Calculated properties

[DFT (PBEsol)] Te2As2Se, Sc substituting for Te in a sheet, 1 in 24: net spin moment of the cell = 0.970 μB, largest spin moment on one atom = 0.163 μB